DFT results

threefold-coordinated Si atom (O_3≡Si•) near the interface of SiO2 on Si(001) (model 3), 3.6 Å into the amorphous SiO2 from interface 2, total charge 0, reaction: Si• + H2O → Si-OH + H by r2SCAN + harmonic transition-state theory (remark: one path at one site in one model; the bonds that change differ from those named; the products have a lower arrangement; only H's modes are counted; no tunnelling; not checked against measurements) -> deuterium kinetic isotope effect (kH/kD) for the backward reaction at 125 °C 1.3, deuterium kinetic isotope effect (kH/kD) for the backward reaction at 400 °C 1.4
O vacancy near the interface of orthorhombic Hf0.5Zr0.5O2(100) on amorphous SiO2, 1.8 Å into the orthorhombic Hf0.5Zr0.5O2 from interface 1, total charge +2, reaction: H in the O vacancy + H on a nearby anion → the vacancy + H2 by r2SCAN + harmonic transition-state theory (remark: one path at one site in one model; may include a change elsewhere in the stack; only H's modes are counted; no tunnelling; not checked against measurements) -> deuterium kinetic isotope effect (kH/kD) for the backward reaction at 125 °C 1.9, deuterium kinetic isotope effect (kH/kD) for the backward reaction at 400 °C 2.0